DFT results

- Pd6NiCr (P4/mmm, #123): DFT (r2SCAN) (remark: not the ground state; doubtful: the run may have ended in a false, metastable or unconverged electronic or spin state) magnetization M 0.6 μB/atom
- MnNi2Co (I4/mmm): PBEsol+SOC magnetization M 1.2 μB/atom
- Al4CoIr2 (P4/mmm, #123), on the lattice of Cu2CoAl4: WC magnetization M 0.0 μB/atom
- Mn2LaSi2C (P4/mmm, #123), spins ferromagnetic: TM magnetization M 0.2 μB/atom
- SnNiRhCeSb (P4/nmm, #129): rMS-RPBEl magnetization M 0.1 μB/atom
- CuAgCo2 (Pmma, #51): DFT (PBEsol) magnetization M 0.8 μB/atom
- Mn3Si2Te6 (P-31c), at 1.5 GPa: DFT (PBEsol) (remark: not the ground state) magnetization M 1.1 μB/atom
- AlPtCoRh (Pmmm, #47), spins parallel: DFT (PBEsol) (remark: doubtful) magnetization M 0.3 μB/atom
- FeMnYGe2 (I-4m2, #119), +0.75% biaxial strain in the (001) plane: DFT (PBEsol) magnetization M 0.6 μB/atom
- RhCo2Ni9 (P4/mmm): DFT (PBEsol) magnetization M 0.8 μB/atom
- Ta2VScO8 (P2, #3): SCAN+rVV10 magnetization M 0.2 μB/atom
- AlCoFe2C (P4/mmm, #123): DFT-LDA magnetization M 0.1 μB/atom
- Cs2IrF6 (Fm-3m), +3% biaxial strain in the (111) plane: TM magnetization M 0.1 μB/atom
- SmNaRb2Cl6 (Fm-3m, #225): DFT (r2SCAN) magnetization M 0.5 μB/atom
- Fe3C2 (Cmcm, #63): DFT (PBEsol) magnetization M 0.8 μB/atom
- Fe2NpSi2 (I4/mmm, #139), +3% biaxial strain in the (001) plane: PBEsol+SOC (remark: doubtful) magnetization M 0.0 μB/atom